PET-MAD-S 1.6 (machine-learned potential) predicts that SrMg2Ir4Si4 in I-42m has a c44 of 73.40 GPa, an isotropic Poisson ratio (VRH) of 0.293, a longitudinal acoustic velocity (polycrystalline average) of 5.176 km s⁻¹, a polycrystalline shear wave velocity of 2.801 km s⁻¹ and a Debye characteristic temperature from elastic data of 355.7 K.

SevenNet-0 (machine-learned potential) predicts that CoPt2Cu in P4/mmm has a c44 of 64.56 GPa, an isotropic Poisson ratio (VRH) of 0.366, a longitudinal acoustic velocity (polycrystalline average) of 3.994 km s⁻¹, a polycrystalline shear wave velocity of 1.838 km s⁻¹ and a Debye characteristic temperature from elastic data of 256.9 K.